First-principles data

Crystal & Functional & Remark & n-type SBH [eV] & p-type SBH [eV] \\
\hline
P-6m2 NbN(10-10) on P63/mmc InSe(0001) & r2SCAN+rVV10 with HSE06 band edges & this method failed a lab check: a barrier's change between two metals on one substrate & 1.00 & 0.12 \\